According to r²SCAN+rVV10, the (110) surface plane of Zn2Mg3Sr4 (C2/m) (17.0 Å film) has a density of states within about 0.2 eV of the Fermi level of 0.809 states/eV per atom.
According to DFT (PBEsol), the (001) surface of Sr5Ca2 (C2/c) (5.3 Å film) has a density of states within about 0.2 eV of the Fermi level of 1.235 states/eV per atom.